ωB97M-V/SMD//B3LYP-D4 with no outer waters predicts that aqueous [Co(C3H4N2)3(H2O)3]²⁺ (octahedral, quartet, ligand bound by 3 ring N, protonated at ring N ×3; ligand, in any protonation state: imidazole) has an intrinsic atomic orbital charge on Co of 1.39 e, a mean intrinsic atomic orbital charge per imidazole ligand of 0.13 e, a mean intrinsic atomic orbital charge per water ligand of 0.08 e, an intrinsic atomic orbital charge on the most positive H of 0.426 e and a spin population on Co of 2.77.